Formula	Case	Method	Result
gaseous CH3SiH2SiCl(CH3)CH3	-	ωB97X-D3(BJ)	magnitude of the dipole moment 1.83 D
gaseous Ir(PF3)3	name: tris(trifluorophosphine)iridium	ωB97M-V without VV10//ωB97X-D3(BJ)	permanent electric dipole moment 0.94 D
gaseous Sb(vinyl)2	name: divinylantimony	ωB97M-V without VV10//ωB97X-D3(BJ)	permanent electric dipole moment 0.54 D
gaseous SbEt3	-	PBE0-D3(BJ)	total dipole moment 0.92 D; highest occupied molecular orbital (HOMO) energy -6.19 eV; calculated HOMO-LUMO separation 6.01 eV; zero-point correction 513.4 kJ/mol; S°_298 438 J/(mol K); wavenumber of the strongest IR-active mode in the harmonic approximation 3035 cm-1